compound	space group	case	functional	remark	result
amorphous In-Ga oxide (In:Ga = 1:1)	-	Ga atom (bonded to 4 O at 1.81 to 1.88 Å), defect-free, quenched sample 5	DFT-r2SCAN	such values missed their lab check; a learned potential made the glass; the sign means little, as η is near 1	⁷¹Ga quadrupole coupling constant (C_Q) 13.6 MHz; asymmetry parameter of the nuclear quadrupole interaction 0.97
reaction Al(N(CH3)2)2(Me-amd)* → Al(N(CH3)2)(Me-amd)* + N(CH3)2* on Al/Cu-terminated θ-CuAl2(101)	-	Me-amd: N,N'-dimethylacetamidinate	rev-vdW-DF2	this method missed its lab check	energy barrier for the surface reaction from the adsorbed initial state 0.65 eV; TS energy vs. gas-phase reactant -1.58 eV
the gas-phase abstraction NbF5 + GeH3 → NbF4 + GeH3F	-	-	ωB97X-D3(BJ)	-	Hirshfeld partial charge on the Nb atom of the first product 1.03 e; newly formed Ge–F bond distance in product 2 1.75 Å; MBO(Ge–F) for the new bond in the second product 0.92; Ge Hirshfeld charge (product 2) 0.41 e
cubic RuSi	Pm-3m	vanadium at the Ru position	PBEsol on r2SCAN geometries	not checked against measurements; the lone guest isn't fully relaxed	defect formation energy of dissolved V, chemical potentials fixed by bulk V and bulk Ru 0.97 eV
Ge(100)-(2×1) with one Cl on each dimer atom and adsorbed WCl5	-	molecular adsorption, coverage 0.78 nm⁻²	r2SCAN+rVV10	-	shortest interfacial W-Cl bond, adsorbate W to substrate Cl 2.63 Å; maximum adsorption-induced W–Cl bond length change 0.057 Å
zinc-blende SiGe	-	Re at the Si position, an ordered alloy, charge 0, spin 1/2, about D2d symmetry, nucleus: Si with 4 Ge at 2.40 to 2.41 Å, 3.94 Å from the atom with the most spin, mean of 4 alike	DD-PBE0 on HSE06 geometries	the isotropic part lacks core polarization	A_iso(²⁹Si) 6.73 MHz; axial component b of the ²⁹Si hyperfine tensor (A∥ = a + 2b) 0.30 MHz
SiH4* → SiH3* + H* on Si-terminated NbSi2(10-12) with 13.7 Si/nm² preadsorbed	-	1.53 nm² of surface per periodic cell	harmonic transition-state theory on rev-vdW-DF2	this method missed its lab check on clean surfaces' barriers; the layer has a lower arrangement that the search missed	log10 of the forward rate coefficient in s⁻¹ at 200 °C 5.2; log10 of the forward rate coefficient in s⁻¹ at 300 °C 6.2; log10 of the forward rate coefficient in s⁻¹ at 400 °C 6.9; base-10 logarithm of the per-site reverse rate constant in s⁻¹ at 300 °C and unit coverages 0.5; log10 of the probability of reaction per surface impingement from the gas at 300 °C -5.0
amorphous indium-zinc oxide (5:1 In:Zn)	-	O atom (neighbours In at 2.15 Å (which has 6 O), In at 2.18 Å (4 O), In at 2.20 Å (5 O), In at 2.22 Å (6 O); 3.3 Å from the defect) at an O vacancy with one H 2.5 Å away (charge 0; as H on metal; the missing O was bonded to 3 In and 1 Zn; the metals nearest to the vacant site are In at 2.0 Å, In at 2.4 Å, In at 2.5 Å, In at 2.5 Å and Zn at 3.7 Å)	HSE06 on r2SCAN geometries	not checked against measurements; a learned potential made the glass; it may ionize in a larger cell; this form is never the stable one in HSE06	contact hyperfine parameter for O-17 -43.8 MHz; principal ¹⁷O hyperfine coupling constant of smallest magnitude -35.4 MHz; ¹⁷O hyperfine principal value (intermediate in magnitude) -35.6 MHz; largest-magnitude principal component of the oxygen-17 hyperfine interaction -60.5 MHz
formation of the neutral aqueous complex [AuBr(H2O)] from [Au(H2O)2]⁺ and Br⁻ with release of H2O	-	-	DLPNO-CCSD(T)/CBS//B3LYP-D4 plus ωB97M-V/SMD solvation with no outer waters	the same calculation in ωB97M-V/SMD missed its lab check; the method's mean absolute error on like measurements is 9.5 log units	log10 of the stability constant at 25 °C 20.8
reaction NH3* + I* → NH2* + HI* on the Si/Ti-terminated Ti5Si3(0001) surface	-	-	r2SCAN+rVV10//rev-vdW-DF2	the same calculation in rev-vdW-DF2 missed its lab check; run without spin, with rev-vdW-DF2's change with spin added; the program warned about an electronic state; the saddle has no imaginary mode on a rigid slab; the barrier may be too low, as DFT didn't follow the whole path; a much lower path may exist	reaction barrier referenced to the separately adsorbed reactants 2.64 eV
wurtzite AlN	P63mc	Ca on Al's site next to Mg on Al's site, in its lowest form at each charge	DFT-r2SCAN	the spin is unsure; its two charges lie on unlike sites or axes; not checked against measurements	trap level Et − Ev (0/−) 0.50 eV; pressure coefficient of the (0/-1) transition level relative to the valence band maximum 0 meV/GPa; pressure derivative of the (0/-1) level depth below the conduction-band minimum 42 meV/GPa
a-HfO2 on monolayer MoS2	-	O vacancy with added F (charge +1; 1.0 Å into the amorphous HfO2 from the interface; nearest its centre are F at 0.0 Å, Hf at 2.1 Å and Hf at 2.2 Å) in a stack	PBEsol on HSE06+D3(BJ) geometries	atoms' shifts narrowly missed their lab check; one small model of the interface	defect-induced initial-state O 1s core-level shift for one atom 3.0 Å from the defect center 0.24 eV; defect-induced initial-state O 1s core-level shift for one atom 3.1 Å from the defect center 0.23 eV; defect-induced initial-state Hf 4f core-level shift for one atom 3.2 Å from the defect center 0.18 eV; change in S 2p binding energy on introducing the defect (initial-state model, 2-atom average at 3.3 Å from the defect centre) 0.11 eV; change in O 1s binding energy on introducing the defect (initial-state model, 2-atom average at 3.4 Å from the defect centre) 0.21 eV; initial-state contribution to the defect-induced O 1s binding-energy shift ΔEB of an individual atom 3.8 Å from the defect center (algebraically lower of 2 distinct shifts at that distance) 0.29 eV
near-interface V_Al in a pseudomorphic Al0.25Ga0.75N/GaN(0001) heterostructure	-	6.1 Å into the Al0.25Ga0.75N from interface 2, the N-face (000-1) of GaN against Al0.25Ga0.75N, site bonded to 4 N	TASK	one site in one model; the defect moves or rebonds away from this site; the same calculation in HSE06 missed its lab check	effective Hubbard correlation energy U of the defect at charge +3 1.23 eV
a Si dangling bond (backed by two Si and one Ge) near the interface of HfO2/SiO2 on Si0.75Ge0.25(001) strained to Si	-	0.4 Å into the Si0.75Ge0.25 from interface 1, the upper (001) face of Si0.75Ge0.25 against SiO2, total charge 0, reaction: Si-H + H′2 → Si-H′ + HH′	DFT-r2SCAN	one path at one site in one model; more than one step, with one saddle converged; the same calculation in HSE06 missed its lab check	saddle-point energy measured from the neutral passivated site and a gas-phase H2 molecule at infinite separation 2.49 eV
anatase TiO2	-	pair made of F at the O position and Mg at the Ti position, charge 0, spin 1/2, about C2v symmetry, nucleus: Mg with 5 O at 2.03 to 2.17 Å and 1 F at 2.08 Å, part of the defect, 2.17 Å from the atom with the most spin	r2SCAN on HSE06 geometries	this charge is never the stable one; the isotropic part lacks core polarization	isotropic HFCC of magnesium-25 1.49 MHz; anisotropic ²⁵Mg hyperfine coupling constant b (A∥ = a + 2b) -0.22 MHz
SiHF3 adsorbed on Si-terminated HfSi(210) (axes b < c < a)	-	-	optB88-vdW//rev-vdW-DF2	the same calculation in rev-vdW-DF2 missed its lab check; some starts fell apart, so it may be short-lived	adsorption energy, with more negative values meaning stronger binding -1.03 eV; formation energy referenced to gas-phase HF, SiH4 and H2 -5.10 eV
third transition state in the aqueous cleavage of the Ti-N bond of Ti(OH)3-NH2 (a cluster model of the oxidised surface of a nitride of Ti) by H2O2 (keeping its O-O bond)	-	3 further explicit waters, etchant at 1 mol/L, a path on which the metal first binds the new group; at this point: H transfer	ωB97M-V/SMD//B3LYP-D4	-	WBI(Ti–N_leaving) 0.34; IAO atomic charge at the Ti centre 1.49 e; IAO atomic charge on the departing N atom -0.77 e
Zr(C2H5)I3* + H* → ZrI3* + C2H6* on Al-terminated D0₂₃-ZrAl3(110)	-	-	rev-vdW-DF2	this method missed its lab check	reaction barrier referenced to the separately adsorbed reactants 0.75 eV
cubic C	Fd-3m	substitutional Ca atom, q = -2	r2SCAN + T-matrix	not checked against measurements	minimum resonant phonon-scattering frequency, sharp or broad, from the phase shifts δ(ω) 4.2 THz
hydroxylated wz-ZnO(0001) (5.6 μ-OH nm⁻²)	-	In atom (in C5H13InNO; bonded to C and O, and to 2 O of the surface) of the adsorbed product of the step O-InMe(dmp)* + H2O → O-In(OH)(dmp)* + CH4 (earlier: InMe2(dmp) binds at O-H and loses Me as CH4; dmp = 3-dimethylaminopropyl), at a coverage of 0.92/nm²	HSE06 ΔSCF on r2SCAN+rVV10 geometries	its lab check passed, but had no case like this; the slab has an unscreened polarization field; the slab's own field lowers the top's lines by roughly 0.2 eV against the substrate's; its calibration, in a metal, may not carry over; the product may have lower forms	In 3d5/2 BE (vs. E_vac of the adsorbate-free surface, one-point calibration to experiment) 447.43 eV
clean AlSb(110) surface	-	neutral P atom on Sb's site, cell cross-section 1.61 nm² parallel to the surface	ωB97M-V//r2SCAN+rVV10	r2SCAN+rVV10 missed its lab check	segregation energy from the sixth atomic layer to the top atomic layer, negative if favourable 0.12 eV; E_seg (layer 6 → layer 2), negative if favorable -0.09 eV; E_seg(6→3), negative = favourable 0.07 eV; energy of the atom in the fourth layer relative to the sixth layer -0.01 eV
orthorhombic ZrSi2	Cmcm	interstitial C atom, other low-energy C position, 3 Si + 2 Zr coordination, distance to nearest ideal Si site 1.83 Å	PBEsol on rescaled r2SCAN geometries	not checked against measurements	energy above the r2SCAN ground-state configuration (C coordinated by 3 Si and 2 Zr, ZPE not included) 0.08 eV
bare θ-TaN(0001), ending in Ta	-	surface Ta atom (bonded to 3 N, and to 2 C and O of the adsorbate; level with the adsorbate-free surface's top heavy atom; one of 2 alike) beside reacted hexafluoroacetylacetone (enol) (split into C5HF6O2 (on Ta) and H (on Ta)), at a coverage of 1.12/nm²	r2SCAN on r2SCAN+rVV10 geometries	the surface is metastable, as it has a lower form; other products may be lower	Bader effective charge of tantalum in the ground state 1.23 e; Bader charge of Ta with the core hole (hole charge included) 0.64 e
α-cristobalite SiO2(101) surface with 4.9 single silanol groups per nm²	-	band of the Si-O stretch of OH bonded to Hf and Si (one mode per cell) at the reacting site after the step Hf-O-H* + GaMe3 → Hf-O-GaMe2* + CH4 (earlier: HfCl4 binds at O-H and loses Cl as HCl, then H2O replaces the grafted group's Cl with OH, releasing HCl (three times)), cell covering 1.6 square nanometres	DFT-PBEsol	not checked against measurements; the product may have lower forms; rough, from few k-points	per-cell infrared absorption intensity summed over x and y in the surface plane 170 km/mol
HfI4·(CH3)2NNH2 adduct preceding gas-phase protolysis to Hf(CH3N(CH3)NH)I3 and HI	-	spin multiplicity 1	ωB97X-D3(BJ)	-	Hf-I bond length (bond that breaks during the reaction) 2.75 Å; Hf-I MBO (bond broken on reaction) 0.98; H-N bond length (bond that breaks during the reaction) 1.02 Å; H-N MBO (bond broken on reaction) 0.94; Hf-N bond distance (bond that forms during the reaction) 2.35 Å; MBO(Hf–N) for the bond formed during the reaction 0.73
amorphous indium-gallium oxide (1:2 In:Ga)	-	O atom (bonded to 2 In and 1 Ga; 2.47 Å from the defect) at an O vacancy (charge +2; the missing O was bonded to 2 In and 1 Ga; nearest metals Ga at 2.2 Å, In at 2.5 Å, Ga at 2.5 Å, In at 2.9 Å and In at 3.5 Å)	DFT-r2SCAN	such values missed their lab check; a learned potential made the glass	electric quadrupole coupling constant C_Q of the O-17 nucleus 5.68 MHz; asymmetry parameter of the nuclear quadrupole interaction 0.27
HfSiO4	I41/amd	Fe on Hf's site, net spin 5 μB at charge -1 and 4 μB at charge -2	HISS	such values missed their lab check	vertical transition energy for radiative electron capture, initial charge state -1 2.91 eV; vertical photoionization energy for electron emission from charge state -2 4.91 eV; Eem^vert (h⁺ capture, initial q = -2) 3.30 eV; vertical photoionisation energy for hole release from charge state -1 5.30 eV
SiH2Cl adsorbed on Si-terminated IrSi(011) (axes b < a < c) carrying 7.6 preadsorbed Si per nm²	-	1.57 nm² of surface per periodic cell	rev-vdW-DF2	-	q_Bader(ads) 0.00 e; change in surface work function after adsorption 0.14 eV; highest adsorbate normal-mode frequency (harmonic approximation) 2165 1/cm
cubic HfN	Fm-3m	freestanding 1.8 nm (100) film, 8-atomic-layer film with current flowing along [001] at 300 K	PBEsol on rescaled r2SCAN geometries	not checked against measurements	ballistic-limit G/W 21.3 G₀/nm; ballistic electrical conductance divided by cross-section area 0.919 ×10¹⁵ S/m²; ratio of ballistic conductance per cross-sectional area to that of the bulk 0.853; σ/σ_bulk in the constant relaxation time approximation with τ = τ_bulk 0.758
amorphous indium-gallium oxide (1:5 In:Ga)	-	Ga atom (bonded to 4 O; 2.90 Å from the defect) at an O vacancy holding two H (charge 0; as two H on metals; the missing O was bonded to 1 In and 2 Ga; nearest metals Ga at 1.6 Å, Ga at 2.1 Å, In at 2.4 Å, Ga at 3.2 Å and Ga at 3.6 Å)	DFT-r2SCAN	such values missed their lab check; a learned potential made the glass	⁷¹Ga quadrupole coupling constant (C_Q) 22.6 MHz; asymmetry parameter of the nuclear quadrupole interaction 0.44
orthorhombic Hf0.5Zr0.5O2 between TiN(111) electrodes	-	Ti atom (bonded to 5 N at 2.04 to 2.13 Å and 1 O at 2.24 Å; bonded to the added O; 2.3 Å into the electrode from the electrode's outer plane that the polarization points away from) at O on N's site (3.5 Å into the electrode from the electrode's outer plane that the polarization points towards) in a stack	LAK ΔSCF on r2SCAN geometries	atoms' shifts narrowly missed their lab check; one small model of the interface; the stack's own moments are left out	Ti 2p3/2 CEBE (zero at EF, scale calibrated to one measured line) 454.91 eV; Ti 2p CLS vs. the average BE in the defect-free electrode interior -0.07 eV
clean (-111)-oriented slab of monoclinic HfO2	-	ligand transfer O* + BBr3 → O-BBr2* + Br*, which hands Br to a top Hf atom (originally bonded to 6 O), simulation cell with a 1.31 nm² cross-section parallel to the surface	r2SCAN+rVV10	-	change in zero-point energy from the adsorbed state to the transition state 0.00 eV